{"compound": "GaBNAs", "space_group": "P-6m2", "system": "+0.5% biaxial strain in the (0001) plane", "method": "rev-vdW-DF2", "elastic strain energy [meV atom⁻¹]": 1.060, "avg. in-plane stress (+ = tension) [GPa]": 2.420}
{"compound": "Be2Hg2STe3", "space_group": "Pmm2", "system": "-1% biaxial strain in the (001) plane", "method": "r2SCAN", "elastic strain energy [meV atom⁻¹]": 1.166, "avg. in-plane stress (+ = tension) [GPa]": -0.721}
{"compound": "In3AlP3As", "space_group": "Amm2", "system": "(010) plane strained biaxially by +2.4%, remaining dimensions unchanged", "method": "PBEsol", "elastic strain energy [meV atom⁻¹]": 13.66, "avg. in-plane stress (+ = tension) [GPa]": 3.509}
{"compound": "zinc aluminum selenide", "space_group": "P-42m", "system": "+1.5% axial strain along [110] at fixed cross-section", "method": "SevenNet-l3i5 (machine-learned potential)", "elastic strain energy [meV atom⁻¹]": 1.502, "tension-positive uniaxial stress [GPa]": 1.290}
{"compound": "cadmoselite (cadmium selenide)", "system": "sheared by +2.25% between the [1-100] and [0001] axes", "method": "PBEsol", "elastic strain energy [meV atom⁻¹]": 0.572, "τ [GPa]": 0.289}
{"compound": "MgZnSn2As4", "space_group": "I-4", "system": "(100)-plane biaxial strain: +2%", "method": "LDA", "elastic strain energy [meV atom⁻¹]": 4.563, "avg. in-plane stress (+ = tension) [GPa]": 1.351}
{"compound": "ordered Sn0.5Si0.5O2", "space_group": "Cmmm", "system": "uniaxial strain ε = +1% along [001]", "method": "SCAN", "elastic strain energy [meV atom⁻¹]": 1.532, "tension-positive uniaxial stress [GPa]": 4.016}
{"compound": "alpha-Zn2V2O7", "space_group": "C2/c", "system": "-0.5% uniaxial strain along [001]", "method": "r2SCAN", "elastic strain energy [meV atom⁻¹]": 0.120, "tension-positive uniaxial stress [GPa]": -0.582}